Relaxed structures from a DFT study of these cases:
- an O vacancy with added 2 H near the interface of amorphous HfO2 on amorphous SiO2 (model 2)
- an O vacancy near the interface of amorphous HfO2 on amorphous SiO2 (model 2)

They can include metastable forms and reference structures, such as a clean host or a free molecule. Learned potentials proposed many of the starting structures, and made any amorphous part.

A periodic cell (H2Hf40O149Si35), relaxed in r2SCAN:
226
Lattice="11 0 0 0 11 0 0 0 24.807" pbc="T T T"
O 3.122 1.674 0.008
Hf 7.719 1.777 0.308
O 4.963 9.39 0.443
O 7.246 8.035 0.495
O 2.429 9.901 0.452
Hf 1.402 0.739 0.676
O 0.736 7.689 0.698
O 8.715 3.342 1.042
Hf 6.636 4.506 1.111
O 5.323 6.171 1.161
Hf 8.607 9.287 1.292
O 4.528 3.846 1.429
Hf 10.526 4.215 1.468
Hf 4.514 1.867 1.621
O 0.284 2.223 1.633
Hf 3.362 5.555 1.616
O 8.229 0.242 1.721
Hf 5.402 8.042 1.841
O 3.369 7.762 1.948
O 6.518 2.296 1.994
O 1.547 4.505 2.142
Hf 1.547 8.71 2.152
O 0.647 10.668 2.231
O 9.894 8.541 2.496
O 2.741 1.259 2.587
O 7.362 5.257 2.709
O 6.828 9.241 2.842
O 5.112 0.332 2.908
O 10.235 5.501 2.983
Hf 7.068 0.385 3.366
Hf 0.655 1.397 3.534
O 1.145 7.257 3.571
O 3.256 5.673 3.653
O 5.396 7.234 3.919
Hf 1.251 5.181 4.005
Hf 10.103 7.325 4.024
O 2.28 9.655 4.154
Hf 3.607 0.205 4.311
O 0.011 3.211 4.366
Hf 7.185 5.548 4.597
O 7.535 1.812 4.695
O 10.188 0.775 4.776
O 8.233 7.326 4.794
O 7.882 10.169 4.924
O 1.971 1.331 5.047
O 5.501 4.457 5.043
Hf 6.458 8.632 5.02
O 4.445 1.917 5.069
O 10.707 8.906 5.259
O 4.963 10.015 5.253
O 8.131 4.098 5.449
Hf 4.237 6.042 5.397
O 10.959 5.991 5.48
O 2.422 4.552 5.626
Hf 9.445 2.604 5.666
Hf 6.16 2.682 5.972
Hf 1.64 8.993 5.957
Hf 2.887 2.754 6.214
O 6.25 6.725 6.151
O 3.019 7.51 6.186
Hf 9.466 10.378 6.151
O 2.817 10.43 6.854
O 6.034 0.929 7.071
O 8.897 1.108 7.097
O 6.359 8.991 7.057
O 10.052 3.797 7.242
O 4.503 3.146 7.276
Hf 0.045 5.599 7.375
O 0.314 10.162 7.45
Hf 4.857 10.279 7.548
O 4.352 5.707 7.614
O 8.949 8.939 7.566
O 0.966 7.557 7.74
O 1.787 2.212 7.773
O 7.111 3.311 7.767
Hf 7.458 7.416 7.792
O 9.337 6.415 8.037
O 1.799 5.03 8.21
Hf 2.943 6.869 8.309
Hf 1.688 0.198 8.656
Hf 7.272 1.284 8.756
Hf 5.324 4.198 8.788
O 6.962 5.597 8.786
O 3.938 8.629 8.759
Hf 10.51 8.626 8.817
Hf 8.702 4.334 8.89
O 3.591 0.573 9.068
O 6.019 10.649 9.19
Hf 1.432 3.403 9.431
O 8.801 2.469 9.628
O 10.723 4.602 9.582
O 7.141 8.149 9.556
O 5.807 2.406 9.719
O 0.542 1.542 9.767
O 3.398 3.55 9.992
O 1.652 9.524 9.953
O 10.228 10.041 10.23
O 8.05 0.183 10.373
O 2.888 6.716 10.356
O 5.169 5.36 10.485
O 10.657 7.44 10.454
O 8.585 5.397 10.711
Hf 4.393 1.361 10.81
Hf 3.456 8.69 10.811
Hf 9.833 1.076 10.889
Hf 6.793 6.53 10.945
Hf 6.523 9.693 10.885
H 1.478 4.548 11.237
O 5.293 8.003 11.28
O 4.492 10.353 11.255
Hf 10.435 5.395 11.508
Hf 3.504 4.995 11.565
O 2.677 1.735 11.821
O 10.154 3.187 11.789
Hf 0.204 8.993 11.769
O 7.868 8.119 11.871
O 6 1.174 12.04
O 0.429 0.317 12.218
O 2.137 8.924 12.596
O 8.703 1.457 12.692
O 4.74 3.925 12.731
O 6.523 5.88 12.797
O 0.285 6.977 12.771
Si 1.662 1.125 12.931
O 7.383 3.422 12.936
O 7.303 10.224 12.925
Si 7.19 0.894 13.042
Si 9.007 3.231 12.986
H 9.204 4.887 12.973
O 2.773 6.025 13.139
O 9.812 9.338 13.118
Si 8.284 8.897 13.208
Si 6.154 4.427 13.358
O 0.556 4.763 13.675
Si 1.326 6.211 13.789
O 2.511 0.126 13.896
O 1.162 2.264 13.966
Si 2.373 9.552 14.113
O 9.704 3.105 14.469
O 6.851 1.176 14.581
Si 0.279 3.439 14.592
O 7.898 8.152 14.568
O 3.715 8.889 14.677
O 6.127 4.411 14.981
O 1.134 9.274 15.14
O 1.331 6.752 15.326
O 8.348 5.751 15.656
O 5.913 9.924 15.662
Si 6.063 0.515 15.809
Si 8.498 7.366 15.847
O 4.572 1.143 15.97
O 10.025 7.816 15.979
Si 4.653 8.959 15.979
O 0.706 3.852 16.087
Si 0.612 8.028 16.06
Si 7.168 4.737 16.165
O 5.186 7.484 16.298
O 7.729 3.371 16.817
O 6.899 0.882 17.145
O 2.648 2.488 17.081
O 7.641 7.757 17.176
O 3.824 9.497 17.257
Si 4.089 1.854 17.352
O 6.385 5.462 17.383
Si 1.352 3.349 17.469
Si 6.2 7.047 17.485
O 0.916 8.244 17.642
Si 6.854 2.389 17.756
O 5.288 2.86 17.785
O 0.177 2.54 18.262
O 1.868 4.516 18.488
O 3.945 0.783 18.553
Si 3.613 10.22 18.689
O 5.579 7.418 18.895
Si 0.83 9.044 19.071
O 2.096 10.024 19.143
O 7.459 2.328 19.226
O 10.551 10.033 19.236
O 9.6 4.29 19.554
Si 10.589 2.993 19.706
O 4.564 9.619 19.838
Si 2.045 4.394 20.108
O 8.165 10.887 20.14
Si 5.219 8.213 20.238
Si 8.149 1.475 20.393
O 9.734 1.852 20.441
O 0.821 8.07 20.364
O 3.503 3.846 20.533
O 7.846 6.191 20.509
O 9.055 8.443 20.498
Si 9.481 9.983 20.454
O 0.88 3.372 20.62
Si 9.062 5.16 20.816
O 1.851 5.808 20.815
O 4.261 7.294 21.148
O 6.553 8.492 21.08
O 10.292 6.053 21.3
Si 7.906 7.642 21.252
Si 0.707 6.801 21.36
O 5.95 4.115 21.599
O 7.343 1.883 21.73
Si 4.372 3.944 21.892
O 10.053 10.377 21.914
O 8.553 4.179 22
Si 7.188 3.384 22.345
O 4.22 2.47 22.614
O 3.928 5.269 22.738
Si 4.304 6.875 22.716
O 8.233 7.511 22.837
O 0.917 7.116 22.922
O 3.887 10.74 23.204
O 5.785 6.968 23.325
O 3.478 8.074 23.478
Si 9.978 10.831 23.46
Si 4.239 1.255 23.666
O 8.831 0.932 23.765
O 0.394 0.493 23.862
O 6.879 3.244 23.931
Si 7.239 7.004 24.01
Si 3.689 9.478 24.277
Si 0.957 6.499 24.436
O 9.618 9.613 24.479
O 7.653 5.606 24.624
O 5.529 1.199 24.687
O 10.867 5.307 24.702
O 2.412 5.862 24.75

A periodic cell (H2Hf40O149Si35), relaxed in r2SCAN:
226
Lattice="11 0 0 0 11 0 0 0 24.807" pbc="T T T"
O 3.126 1.67 0.002
Hf 7.728 1.78 0.304
O 4.978 9.388 0.436
O 7.251 8.024 0.498
O 2.445 9.902 0.451
Hf 1.403 0.735 0.658
O 0.744 7.705 0.686
O 8.727 3.34 1.035
Hf 6.639 4.503 1.101
O 5.329 6.165 1.153
Hf 8.615 9.284 1.283
O 4.529 3.845 1.423
Hf 10.535 4.218 1.47
Hf 4.519 1.867 1.615
O 0.3 2.226 1.612
Hf 3.366 5.554 1.619
O 8.231 0.24 1.709
Hf 5.413 8.036 1.834
O 3.382 7.758 1.945
O 6.523 2.306 1.984
O 1.556 4.505 2.141
Hf 1.565 8.715 2.148
O 0.658 10.672 2.219
O 9.898 8.542 2.492
O 2.751 1.262 2.588
O 7.387 5.272 2.68
O 6.841 9.238 2.83
O 5.12 0.341 2.904
O 10.245 5.507 2.984
Hf 7.076 0.379 3.36
Hf 0.685 1.41 3.517
O 1.167 7.253 3.554
O 3.271 5.658 3.662
O 5.42 7.224 3.905
Hf 1.264 5.176 4.011
Hf 10.132 7.329 4.023
O 2.307 9.659 4.135
Hf 3.621 0.216 4.322
O 0.02 3.221 4.336
Hf 7.209 5.543 4.569
O 7.558 1.803 4.68
O 10.217 0.782 4.756
O 8.264 7.319 4.813
O 7.918 10.162 4.9
O 1.985 1.364 5.045
O 5.523 4.451 5.009
Hf 6.487 8.626 4.998
O 4.466 1.922 5.081
O 10.75 8.916 5.242
O 5.014 10.029 5.229
O 8.133 4.085 5.427
Hf 4.271 6.037 5.393
O 10.991 6 5.476
Hf 9.466 2.606 5.643
O 2.417 4.556 5.656
Hf 6.191 2.691 5.956
Hf 1.682 8.999 5.952
O 6.28 6.697 6.127
Hf 9.502 10.382 6.12
Hf 2.912 2.759 6.239
O 3.095 7.533 6.175
O 2.865 10.463 6.797
O 6.074 0.942 7.049
O 6.391 8.96 7.025
O 8.934 1.105 7.084
O 10.069 3.809 7.197
O 4.548 3.169 7.279
Hf 0.128 5.578 7.375
O 0.368 10.156 7.441
O 8.973 8.948 7.522
Hf 4.905 10.28 7.506
O 4.425 5.723 7.625
Hf 7.526 7.385 7.726
O 1.034 7.576 7.686
O 1.853 2.217 7.817
O 7.166 3.293 7.758
O 9.43 6.454 8.018
O 1.879 5.087 8.258
Hf 3.011 6.893 8.295
Hf 1.741 0.213 8.645
Hf 7.324 1.274 8.727
O 3.977 8.694 8.733
Hf 5.4 4.194 8.785
O 7.056 5.569 8.768
Hf 10.546 8.599 8.752
Hf 8.766 4.311 8.887
O 3.662 0.558 9.058
O 6.122 10.607 9.111
Hf 1.509 3.422 9.521
O 10.767 4.586 9.48
O 7.22 8.087 9.5
O 8.866 2.45 9.638
O 0.531 1.487 9.728
O 5.876 2.392 9.716
O 1.707 9.572 9.994
O 3.47 3.538 10.092
O 10.239 10.015 10.197
O 3.051 6.807 10.34
O 8.062 0.181 10.399
O 10.803 7.436 10.369
O 5.271 5.344 10.48
O 8.719 5.398 10.729
Hf 4.451 1.367 10.809
Hf 3.534 8.757 10.785
Hf 6.61 9.608 10.784
Hf 9.873 1.003 10.854
H 1.647 5.128 10.868
Hf 6.916 6.484 10.927
O 5.375 7.98 11.243
O 4.656 10.362 11.228
H 0.831 3.49 11.316
Hf 10.659 5.222 11.422
Hf 3.568 5.086 11.534
Hf 0.242 8.934 11.712
O 2.733 1.612 11.805
O 7.978 8.083 11.805
O 9.789 3.394 12.02
O 0.385 0.395 12.231
O 5.958 1.299 12.17
O 2.159 8.94 12.599
O 0.27 6.972 12.723
O 8.628 1.318 12.783
O 4.75 4.011 12.775
O 6.625 5.872 12.795
Si 1.669 1.133 12.918
O 7.232 10.118 12.878
Si 7.094 0.747 13.096
O 9.831 9.362 13.065
Si 8.867 2.911 13.22
O 2.729 5.985 13.152
Si 8.323 8.86 13.16
O 7.386 3.465 13.314
Si 6.122 4.506 13.463
O 0.422 4.798 13.635
Si 1.282 6.221 13.772
O 2.442 0.135 13.945
O 1.202 2.344 13.891
Si 2.344 9.553 14.128
O 7.92 8.124 14.52
O 9.722 3.027 14.592
Si 0.287 3.454 14.573
O 6.871 1.002 14.656
O 3.681 8.898 14.724
O 5.968 4.619 15.078
O 1.098 9.259 15.142
O 1.281 6.742 15.314
O 8.313 5.743 15.674
Si 8.471 7.363 15.836
O 5.888 9.837 15.786
Si 6.04 0.427 15.896
O 4.554 1.081 15.995
O 0.773 3.91 16.033
O 9.995 7.806 16
Si 4.591 8.905 16.047
Si 0.581 8.019 16.066
Si 7.101 4.777 16.212
O 5.112 7.421 16.36
O 7.626 3.349 16.754
O 2.6 2.433 17.062
O 7.598 7.79 17.139
O 6.856 0.861 17.221
O 3.765 9.452 17.32
Si 4.045 1.821 17.353
Si 1.353 3.372 17.434
O 6.43 5.481 17.507
Si 6.186 7.064 17.526
O 0.897 8.239 17.646
Si 6.792 2.395 17.76
O 5.223 2.855 17.778
O 0.126 2.618 18.196
O 1.907 4.516 18.455
O 3.913 0.77 18.571
Si 3.562 10.214 18.734
O 5.601 7.501 18.928
Si 0.787 9.047 19.069
O 7.418 2.389 19.223
O 2.037 10.047 19.165
O 10.501 10.031 19.205
O 9.566 4.339 19.535
Si 10.555 3.041 19.659
O 4.496 9.634 19.907
Si 2.04 4.404 20.081
O 8.135 10.922 20.105
Si 5.196 8.244 20.285
Si 8.125 1.509 20.366
O 9.711 1.885 20.382
O 0.781 8.083 20.368
Si 9.44 10.007 20.431
O 3.485 3.846 20.534
O 7.81 6.22 20.527
O 9.005 8.47 20.488
O 0.857 3.392 20.566
Si 9.032 5.19 20.813
O 1.829 5.821 20.775
O 6.521 8.533 21.14
O 4.258 7.273 21.158
O 10.268 6.071 21.303
Si 7.874 7.671 21.271
Si 0.691 6.805 21.354
O 5.935 4.119 21.599
O 7.34 1.895 21.72
Si 4.359 3.939 21.892
O 10.023 10.406 21.885
O 8.537 4.192 21.988
Si 7.178 3.393 22.342
O 4.216 2.461 22.604
O 3.909 5.258 22.744
Si 4.299 6.859 22.728
O 8.23 7.526 22.846
O 0.927 7.104 22.914
O 3.895 10.735 23.198
O 5.785 6.944 23.328
Si 9.973 10.838 23.441
O 3.485 8.07 23.481
Si 4.243 1.25 23.661
O 0.402 0.474 23.84
O 8.845 0.954 23.754
O 6.876 3.245 23.927
Si 7.241 6.997 24.013
Si 3.702 9.476 24.276
Si 0.963 6.505 24.436
O 9.604 9.62 24.456
O 7.665 5.597 24.613
O 5.534 1.198 24.68
O 10.871 5.316 24.707
O 2.416 5.868 24.755

A periodic cell (H2Hf40O149Si35, charge +2), relaxed in r2SCAN:
226
Lattice="11 0 0 0 11 0 0 0 24.807" pbc="T T T"
O 3.13 1.678 0.012
O 2.485 5.825 0.028
Hf 7.709 1.788 0.26
O 2.396 9.889 0.443
O 7.227 8.092 0.497
O 4.918 9.422 0.465
Hf 1.4 0.753 0.637
O 0.772 7.633 0.69
O 8.708 3.338 1.026
Hf 6.639 4.523 1.097
Hf 8.652 9.325 1.213
O 5.337 6.182 1.252
O 4.541 3.849 1.494
Hf 10.515 4.204 1.457
Hf 4.508 1.873 1.618
O 0.295 2.231 1.597
O 8.246 0.248 1.681
Hf 3.365 5.553 1.732
Hf 5.386 8.087 1.839
O 6.533 2.235 2.004
O 3.354 7.737 2.02
Hf 1.516 8.716 2.119
O 1.535 4.515 2.193
O 0.637 10.696 2.212
O 9.966 8.607 2.418
O 2.727 1.281 2.602
O 7.382 5.152 2.743
O 5.088 0.363 2.944
O 10.228 5.578 2.927
O 6.786 9.304 2.862
Hf 7.063 0.446 3.304
Hf 0.637 1.402 3.489
O 1.156 7.308 3.639
O 3.198 5.532 3.872
O 5.354 7.306 3.94
Hf 1.126 5.206 4.019
Hf 10.078 7.397 3.962
O 2.268 9.716 4.147
O 10.83 3.2 4.23
Hf 3.586 0.267 4.327
Hf 7.246 5.555 4.593
O 7.523 1.849 4.708
O 8.198 7.391 4.671
O 10.204 0.767 4.814
O 7.889 10.23 4.923
Hf 6.479 8.71 4.991
O 1.927 1.411 5.054
O 4.393 1.999 5.087
O 5.526 4.523 5.077
O 10.687 8.941 5.241
O 4.935 10.054 5.293
O 10.783 6.06 5.438
Hf 4.347 6.187 5.398
O 8.131 4.13 5.531
Hf 9.409 2.586 5.621
O 1.787 4.457 5.849
Hf 1.635 8.969 5.885
Hf 6.12 2.722 5.958
O 6.323 6.776 6.131
Hf 9.462 10.386 6.147
Hf 2.799 2.803 6.249
O 3.033 7.523 6.208
O 2.783 10.403 6.862
O 5.997 0.967 7.082
O 6.383 9.023 7.054
O 8.88 1.088 7.169
O 10.083 3.737 7.231
Hf 0.235 5.43 7.216
O 4.465 3.218 7.273
O 8.97 8.87 7.521
O 0.322 10.051 7.489
Hf 4.843 10.279 7.525
O 4.411 5.755 7.59
O 1.001 7.425 7.718
Hf 7.48 7.432 7.746
O 1.828 2.131 7.83
O 7.142 3.302 7.795
O 9.431 6.337 7.989
O 1.912 4.962 8.338
Hf 2.987 6.857 8.339
Hf 1.713 0.105 8.65
Hf 7.265 1.263 8.716
Hf 8.739 4.46 8.749
Hf 10.53 8.456 8.716
Hf 5.353 4.184 8.788
O 6.995 5.612 8.759
O 3.957 8.62 8.789
O 3.612 0.518 9.06
O 6.031 10.658 9.17
Hf 1.495 3.328 9.475
O 7.157 8.123 9.524
O 10.771 4.525 9.589
O 5.83 2.39 9.712
O 0.478 1.457 9.761
O 8.805 2.562 9.779
O 1.689 9.487 10.018
O 3.448 3.485 10.054
O 10.242 9.882 10.198
O 8.084 0.137 10.307
O 2.923 6.697 10.406
O 10.741 7.327 10.412
O 5.195 5.333 10.477
H 8.936 2.986 10.675
O 8.641 5.395 10.703
Hf 4.427 1.32 10.781
Hf 6.552 9.63 10.82
Hf 9.926 0.757 10.87
Hf 6.821 6.498 10.933
Hf 3.5 8.668 10.85
H 1.481 4.453 11.28
O 5.343 7.962 11.286
O 4.56 10.319 11.254
Hf 10.518 5.434 11.385
Hf 3.535 4.957 11.585
O 2.669 1.637 11.747
O 7.95 8.048 11.813
Hf 0.278 8.882 11.755
O 9.886 3.391 11.937
O 6.017 1.191 12.058
O 0.43 0.259 12.227
O 2.179 8.906 12.631
O 8.676 1.289 12.703
O 4.786 3.929 12.757
O 6.591 5.849 12.784
O 0.301 6.987 12.752
Si 1.679 1.096 12.906
O 7.259 10.103 12.876
O 9.822 9.348 13.024
Si 7.128 0.735 13.066
Si 8.928 2.887 13.139
O 7.446 3.45 13.112
O 2.7 5.885 13.172
Si 8.319 8.822 13.163
Si 6.17 4.447 13.429
O 0.335 4.816 13.668
O 1.15 2.336 13.798
Si 1.272 6.179 13.818
O 2.482 0.13 13.924
Si 2.385 9.546 14.157
O 9.709 2.99 14.541
O 7.945 8.097 14.526
O 6.883 1.054 14.602
Si 0.271 3.437 14.561
O 3.736 8.901 14.71
O 6.082 4.494 15.038
O 1.14 9.256 15.161
O 1.309 6.735 15.335
O 8.36 5.732 15.666
O 5.942 9.86 15.733
Si 6.076 0.451 15.866
Si 8.509 7.351 15.853
O 4.585 1.084 15.967
O 0.781 3.846 16.013
O 10.029 7.814 15.983
Si 4.654 8.921 16.035
Si 0.613 8.017 16.096
Si 7.164 4.75 16.213
O 5.17 7.437 16.338
O 7.705 3.348 16.794
O 2.615 2.396 17.042
O 6.905 0.873 17.181
O 7.639 7.769 17.155
Si 4.076 1.817 17.336
O 3.818 9.468 17.297
Si 1.366 3.328 17.43
O 6.436 5.467 17.462
Si 6.213 7.051 17.524
O 5.257 2.857 17.738
O 0.92 8.223 17.671
Si 6.825 2.393 17.762
O 0.128 2.601 18.197
O 1.929 4.487 18.42
O 3.967 0.769 18.557
Si 3.598 10.218 18.719
O 5.617 7.473 18.926
Si 0.817 9.055 19.088
O 2.067 10.056 19.137
O 7.404 2.375 19.241
O 10.523 10.031 19.198
O 9.585 4.346 19.547
Si 10.566 3.04 19.662
O 4.519 9.621 19.891
Si 2.058 4.398 20.049
O 8.146 10.928 20.124
Si 5.214 8.232 20.276
Si 8.13 1.516 20.386
O 9.714 1.898 20.396
O 0.814 8.115 20.408
Si 9.46 10.018 20.421
O 3.501 3.848 20.513
O 7.837 6.231 20.529
O 9.029 8.482 20.508
O 0.878 3.393 20.554
O 1.844 5.832 20.704
Si 9.06 5.204 20.823
O 6.532 8.527 21.141
O 4.273 7.278 21.166
O 10.294 6.088 21.319
Si 0.73 6.798 21.346
Si 7.892 7.679 21.273
O 5.932 4.145 21.601
O 7.349 1.92 21.743
Si 4.353 3.952 21.88
O 10.066 10.432 21.863
O 8.543 4.223 22.007
Si 7.179 3.428 22.338
O 4.211 2.475 22.602
O 3.885 5.263 22.736
Si 4.299 6.856 22.729
O 1.023 7.024 22.917
O 8.223 7.538 22.859
O 3.871 10.748 23.205
O 5.773 6.918 23.375
Si 10.002 10.864 23.407
O 3.486 8.067 23.494
Si 4.237 1.265 23.65
O 0.413 0.534 23.816
O 8.84 0.938 23.751
O 6.868 3.298 23.935
Si 7.236 7.029 24.029
Si 3.666 9.484 24.265
Si 1.032 6.434 24.435
O 9.674 9.626 24.422
O 5.532 1.22 24.672
O 10.938 5.243 24.686
O 7.692 5.665 24.696

A periodic cell (H2Hf40O149Si35, charge +2), relaxed in r2SCAN:
226
Lattice="11 0 0 0 11 0 0 0 24.807" pbc="T T T"
O 3.146 1.667 0.013
Hf 7.722 1.782 0.27
O 2.423 9.892 0.439
O 7.24 8.086 0.482
O 4.955 9.422 0.464
Hf 1.423 0.741 0.665
O 0.755 7.652 0.697
O 8.728 3.339 1.034
Hf 6.685 4.523 1.107
O 5.369 6.18 1.193
Hf 8.661 9.301 1.221
O 4.583 3.836 1.429
Hf 10.544 4.206 1.434
Hf 4.544 1.86 1.61
Hf 3.407 5.545 1.598
O 8.256 0.228 1.687
O 0.301 2.222 1.653
Hf 5.416 8.068 1.836
O 3.384 7.754 1.948
O 6.557 2.231 2.011
O 1.575 4.498 2.136
Hf 1.566 8.699 2.119
O 0.674 10.669 2.239
O 9.913 8.549 2.467
O 2.765 1.265 2.595
O 7.377 5.187 2.768
O 5.131 0.327 2.922
O 6.816 9.258 2.876
O 10.269 5.497 2.96
Hf 7.098 0.41 3.322
Hf 0.679 1.387 3.526
O 3.291 5.657 3.644
O 1.168 7.273 3.61
O 5.402 7.233 3.945
Hf 1.275 5.178 3.981
Hf 10.109 7.323 3.972
O 2.313 9.642 4.151
Hf 3.625 0.194 4.295
O 0.068 3.202 4.431
Hf 7.246 5.528 4.64
O 7.559 1.841 4.709
O 10.207 0.778 4.799
O 8.252 7.332 4.795
O 7.882 10.196 4.934
Hf 6.474 8.644 5.007
O 1.998 1.295 5.056
O 4.461 1.915 5.091
O 5.555 4.438 5.139
O 10.703 8.892 5.26
O 4.945 10.003 5.3
Hf 4.267 6.038 5.363
O 8.271 4.141 5.514
O 10.946 5.973 5.451
O 2.449 4.553 5.62
Hf 9.506 2.599 5.713
Hf 1.648 8.943 5.906
Hf 6.176 2.619 5.967
Hf 9.468 10.375 6.137
Hf 2.887 2.747 6.184
O 6.289 6.717 6.179
O 3.028 7.461 6.207
O 2.79 10.354 6.897
O 6.036 0.908 7.095
O 8.907 1.094 7.135
O 6.377 8.995 7.069
Hf 0.049 5.623 7.32
O 4.459 3.09 7.37
O 10.164 3.739 7.389
O 0.3 10.122 7.467
Hf 4.847 10.245 7.542
O 4.393 5.684 7.642
O 8.952 8.917 7.573
O 1.772 2.154 7.742
O 7.159 3.3 7.774
Hf 7.476 7.421 7.773
O 0.972 7.523 7.752
O 9.357 6.392 8.058
O 1.777 4.996 8.2
Hf 2.955 6.828 8.306
Hf 1.695 0.145 8.629
Hf 5.457 4.237 8.719
Hf 7.258 1.266 8.77
O 7.038 5.583 8.845
O 3.928 8.582 8.793
Hf 10.519 8.602 8.793
H 3.598 2.92 8.954
Hf 8.741 4.319 8.953
O 3.591 0.537 9.062
O 5.992 10.645 9.211
Hf 1.24 3.354 9.32
O 7.092 8.098 9.55
O 0.466 1.504 9.738
O 5.788 2.399 9.719
O 8.802 2.451 9.697
O 10.709 4.661 9.676
O 3.308 3.319 9.819
O 1.64 9.505 9.979
O 10.209 10.019 10.221
O 8.016 0.131 10.387
O 2.869 6.646 10.384
O 5.13 5.239 10.459
O 10.67 7.429 10.467
Hf 4.421 1.26 10.823
Hf 3.436 8.64 10.832
Hf 9.805 0.962 10.864
O 8.589 5.419 10.855
Hf 6.514 9.607 10.851
Hf 6.74 6.484 10.965
H 1.538 4.333 11.191
O 5.264 7.928 11.288
O 4.516 10.281 11.28
Hf 10.449 5.498 11.489
Hf 3.457 4.928 11.576
O 2.719 1.673 11.815
Hf 0.215 9.012 11.781
O 7.871 8.05 11.853
O 9.967 3.398 11.961
O 5.98 1.197 12.105
O 0.397 0.357 12.208
O 2.14 8.965 12.617
O 8.642 1.335 12.723
O 4.714 3.888 12.729
O 6.42 5.871 12.812
O 0.289 7.064 12.784
Si 1.649 1.156 12.92
O 7.211 10.117 12.917
O 7.432 3.522 13.037
Si 7.113 0.752 13.095
Si 8.916 2.949 13.097
O 2.681 5.906 13.117
O 9.759 9.382 13.06
Si 8.266 8.837 13.193
Si 6.101 4.421 13.411
O 0.32 4.882 13.671
O 1.137 2.404 13.816
Si 1.271 6.237 13.814
O 2.412 0.171 13.957
Si 2.341 9.585 14.155
O 9.659 3.067 14.529
O 7.915 8.093 14.549
O 6.876 1.097 14.627
Si 0.228 3.49 14.562
O 3.692 8.935 14.706
O 6.036 4.409 15.022
O 1.084 9.267 15.141
O 1.364 6.765 15.334
O 8.296 5.705 15.633
O 5.913 9.89 15.71
Si 6.052 0.479 15.874
Si 8.488 7.314 15.851
O 4.564 1.118 15.969
O 0.737 3.897 16.02
O 10.027 7.728 15.962
Si 4.629 8.95 16.018
Si 0.598 8.019 16.084
Si 7.109 4.721 16.195
O 5.156 7.467 16.312
O 7.674 3.348 16.817
O 2.602 2.451 17.028
O 6.868 0.874 17.205
O 7.633 7.736 17.161
Si 4.049 1.847 17.338
O 3.804 9.49 17.289
Si 1.344 3.368 17.426
O 6.363 5.463 17.419
Si 6.184 7.052 17.502
O 0.894 8.249 17.653
Si 6.799 2.393 17.79
O 5.235 2.869 17.766
O 0.123 2.613 18.193
O 1.902 4.519 18.432
O 3.922 0.792 18.552
Si 3.586 10.233 18.715
O 5.594 7.478 18.905
Si 0.804 9.068 19.077
O 2.06 10.057 19.14
O 10.517 10.05 19.203
O 7.386 2.368 19.264
O 9.567 4.341 19.535
Si 10.558 3.044 19.658
O 4.522 9.638 19.875
Si 2.046 4.411 20.061
O 8.146 10.924 20.149
Si 5.211 8.243 20.259
Si 8.129 1.512 20.401
O 9.712 1.896 20.392
O 0.803 8.108 20.378
Si 9.467 10.023 20.438
O 3.492 3.85 20.512
O 7.831 6.236 20.515
O 9.039 8.486 20.51
O 0.864 3.403 20.556
O 1.845 5.835 20.745
Si 9.049 5.204 20.811
O 6.535 8.532 21.117
O 4.274 7.288 21.153
O 10.288 6.082 21.301
Si 0.712 6.813 21.34
Si 7.893 7.683 21.262
O 5.937 4.128 21.595
O 7.361 1.913 21.765
Si 4.357 3.947 21.872
O 10.085 10.431 21.878
O 8.541 4.228 22.001
Si 7.184 3.425 22.345
O 4.213 2.473 22.6
O 3.905 5.265 22.725
Si 4.316 6.859 22.714
O 8.234 7.54 22.845
O 0.964 7.098 22.907
O 3.898 10.743 23.201
O 5.798 6.906 23.343
Si 10.021 10.854 23.426
O 3.513 8.068 23.49
Si 4.251 1.262 23.647
O 0.424 0.537 23.847
O 8.854 0.924 23.767
O 6.889 3.297 23.944
Si 7.253 7.021 24.016
Si 3.7 9.482 24.268
Si 0.993 6.477 24.412
O 9.7 9.614 24.44
O 5.552 1.218 24.664
O 10.909 5.278 24.671
O 7.723 5.664 24.69
O 2.449 5.853 24.75
